F-precovered Mo(110) (10.7 F per nm²) with adsorbed CH3CH2O, supercell area of 1.12 nm² by RPBE//rev-vdW-DF2 (remark: the same calculation in rev-vdW-DF2 missed its lab check on clean surfaces; the layer has a lower arrangement that the search missed) -> ΔE_f (vs. CH4(g), H2O(g), H2(g)) 1.15 eV, E_ads − E_ads(clean surface), positive if weaker 0.18 eV